Q: What does TASK on r2SCAN+rVV10 geometries give for a shorted metal-ferroelectric-metal structure of Pca2_1 Hf0.5Zr0.5O2(111) with Ru(0001) as top and bottom electrodes (6 cation planes thick, ordered alloy, hcp Ru strained to fit the film, abrupt single-domain model, polarization counted from cubic fluorite, with 1/2 N added for each outermost cation at its top interface) (remark: not checked against measurements)?
A: The ΦBn(P↑) − ΦBn(P↓), averaged over both interfaces is -0.07 eV.

Task: estimate the PBEsol on r2SCAN+rVV10 geometries result for a shorted capacitor of polar (Pca21) Hf0.5Zr0.5O2 (001) between Mo(110) electrodes (8 cation planes thick, ordered alloy, bcc Mo strained to fit the film, abrupt single-domain model, polarization counted from cubic fluorite, with 1/2 N added for each outermost cation at its top interface) (remark: not checked against measurements).
Answer: ΦBn(P↑) − ΦBn(P↓), averaged over both interfaces 0.10 eV and Eup − E_down per unit area -0.17 J m⁻²